First-principles data

- La3ZnAlS7(10-10) slab [No. 173], terminated by half a plane of Zn, with S beneath, from the bulk band edges: DFT-r2SCAN CBM depth below vacuum 3.07 eV
- Sr2GaNbO6 [I4/m], (001) surface, ending in Sr2O2 over GaNbO4, from the bulk band edges: DFT-HSE06 CBM depth below vacuum -0.01 eV
- NaNd2OsO6(010) slab [No. 14], O-terminated, with O and Nd beneath, from the bulk band edges: DFT-r2SCAN (remark: 4f levels left out) CBM depth below vacuum 3.52 eV
- NaCuZr2F11(010) slab [No. 2], F-terminated, with NaF and F beneath, from the bulk band edges: DFT-HSE06 CBM depth below vacuum 3.39 eV
- beta-SiB3(010) slab, terminated by half a plane of Si, with Si beneath, from the bulk band edges: DFT-r2SCAN CBM depth below vacuum 4.10 eV
- Nb3Cl8(0001) slab [No. 164], Cl-terminated, with 3 Cl beneath, from the bulk band edges: DFT-HSE06 CBM depth below vacuum 4.09 eV
- CuGaSeS(11-1) slab [No. 9], S-terminated, with Ga beneath, from the bulk band edges: DFT-HSE06 CBM depth below vacuum 4.15 eV
- SrV(AsO4)2(001) slab [No. 12], terminated by half a plane of Sr, with O beneath, from the bulk band edges: DFT-HSE06 CBM depth below vacuum 2.63 eV
- monoclinic As2Se3 [P21/c], (010) surface, ending in Se over Se and As, from the bulk band edges: DFT-HSE06 CBM depth below vacuum 3.72 eV
- HoCuS2(100) slab [No. 62], S-terminated, with Ho beneath, from the bulk band edges: DFT-r2SCAN (remark: 4f levels left out) CBM depth below vacuum 3.78 eV
- Mg6SeS5(10-1) slab [No. 12], Mg6SeS5-terminated, with Mg6SeS5 beneath, from the bulk band edges: DFT-r2SCAN CBM depth below vacuum 2.22 eV
- ordered SnSe1.5S0.5(10-1) slab [No. 2], terminated by Se (out of Sn2Se3), with S, Sn2Se2 (out of Sn2Se3) and Sn2Se3 beneath, from the bulk band edges: r²SCAN+rVV10 CBM depth below vacuum 5.98 eV
- α-Mg3Bi2(0001) slab [No. 164], Mg-terminated, with Bi beneath, from the bulk band edges: r²SCAN+rVV10 CBM depth below vacuum 3.19 eV
- MgZn2S3(100) slab [No. 36], ZnS-terminated, with MgS beneath, from the bulk band edges: DFT-HSE06 CBM depth below vacuum 3.25 eV
- Mn3WO6 [R-3], (02-21) surface, ending in O over W, from the bulk band edges: r²SCAN+U CBM depth below vacuum 3.36 eV
- Cs3SbS4·H2O(010) slab [No. 14], terminated by half a plane of S, with Cs, Cs, H, Cs, HO, 3 S, Sb, Sb, 3 S, HO, Cs, H, Cs, Cs and 2 S beneath, from the bulk band edges: DFT-HSE06 CBM depth below vacuum 2.26 eV
- CuP15(1-10) slab [No. 2], terminated by 2 P, with P beneath, from the bulk band edges: DFT-HSE06 CBM depth below vacuum 3.77 eV
- monoclinic SrNb2O6(001) slab, terminated by 2 O, with Sr beneath, from the bulk band edges: DFT-r2SCAN CBM depth below vacuum 3.33 eV
- hashemite (BaCrO4), (100) face, BaO-terminated, with O beneath, from the bulk band edges: DFT-r2SCAN CBM depth below vacuum 2.85 eV
- SrCa2P2(0001) slab [No. 164], Ca-terminated, with P beneath, from the bulk band edges: r²SCAN+rVV10 CBM depth below vacuum 1.08 eV
- FeSbO2F2(110) slab [No. 15], terminated by half a plane of F, with half a plane of Fe, F, half a plane of F and SbO beneath, from the bulk band edges: DFT-HSE06 CBM depth below vacuum 5.20 eV
- tetragonal SrSnO3 [I4/mcm], (001) surface, ending in SrO over SnO2, from the bulk band edges: DFT-HSE06 CBM depth below vacuum 1.69 eV
- Li2Sn(OH)6(001) slab [No. 14], H-terminated, with O beneath, from the bulk band edges: DFT-HSE06 CBM depth below vacuum 1.53 eV
- YAl3C3(10-11) slab [No. 194], terminated by half a plane of Y, with AlC beneath, from the bulk band edges: DFT-r2SCAN CBM depth below vacuum 3.45 eV
- ordered AlSb0.25As0.75(100) slab [No. 215], terminated by half a plane of Al, with 2 As beneath, from the bulk band edges: r²SCAN+rVV10 CBM depth below vacuum 4.65 eV
- BaNd2PtO5(001) slab [No. 127], terminated by half a plane of O, with Nd2O beneath, from the bulk band edges: DFT-r2SCAN (remark: 4f levels left out) CBM depth below vacuum 2.48 eV
- CuSeO4·5H2O [P-1], (01-1) surface, ending in O (out of O2H) over H, OH, OH (out of O2H) and OH, from the bulk band edges: DFT-HSE06 CBM depth below vacuum 3.67 eV
- Ba3SrCa2Te6 [C2/m], (11-2) surface, ending in Ba3SrCa2Te6 over Ba3SrCa2Te6, from the bulk band edges: DFT-HSE06 CBM depth below vacuum 2.55 eV
- NaNpO2(CO3) [No. 31], (110) face, O-terminated, with half a plane of Np2O4, C, O and O beneath, from the bulk band edges: DFT-r2SCAN CBM depth below vacuum 3.50 eV
- Ca2MnO4(101) slab [No. 139], terminated by half a plane of O, with Ca beneath, from the bulk band edges: DFT-HSE06 CBM depth below vacuum 3.28 eV
- Ba2GeAs2(11-1) slab [No. 14], As-terminated, with Ba beneath, from the bulk band edges: r²SCAN+rVV10 CBM depth below vacuum 2.42 eV
- BaNbVO6 [P3], (10-10) surface, ending in half a plane of BaO2 over Nb, from the bulk band edges: DFT-HSE06 CBM depth below vacuum 3.24 eV